Calculated properties

Calculations on BI3 (P63/m) (at 4 GPa) with HSE06+BSE yield a lowest direct exciton binding energy of 0.654 eV.

Calculations on orthorhombic ScO<sub>2</sub> (No. 71) with HSE06+BSE yield a lowest direct exciton binding energy of 1.403 eV and a refractive index at λ = 589 nm from the Bethe–Salpeter equation of 2.184.